First-principles data

According to r2SCAN+rVV10, a neutral S-on-Te antisite in Al4TeSeS2 [P3m1] (72-atom cell, from the pure elements) (remark: doubtful: it includes the strain energy of another functional's geometry) has an E_f of -1.9 eV.